Calculated properties

SrPbPBr (Pmm2) was studied in rVV10, where its formation enthalpy equals -0.86 eV per atom. Fe3Ni2 (P-3m1) was studied in GGA-PBEsol, where its formation enthalpy equals 0.35 eV per atom.